Computed values

PbLaPSe in R3m; DFT (r2SCAN); formation energy from the elements -1.31 eV per atom
C2H7N3Se2 in P-1; vdW-DF2 (remark: doubtful: it includes the strain energy of another functional's geometry); formation energy from the elements 0.09 eV per atom
Ba3CaGe2O8 in P-3m1; DFT (LDA) (remark: doubtful: it includes the strain energy of another functional's geometry); formation energy from the elements -2.82 eV per atom
MgY2SiN4 in I-42m; SevenNet-0 (machine-learned potential); formation energy from the elements -1.22 eV per atom
thortveitite-type Mg2P2O7; DFT-PBEsol; formation energy from the elements -2.65 eV per atom
Fe3PtNi4 in C2/m; DFT (r2SCAN) (remark: doubtful: it includes the strain energy of another functional's geometry); formation energy from the elements -0.15 eV per atom
Ru3Ni2Cu in P4mm; PET-OMat-S (machine-learned potential); formation energy from the elements 0.18 eV per atom
LuPt5As in P4/mmm; PET-OMat-S (machine-learned potential); formation energy from the elements -0.77 eV per atom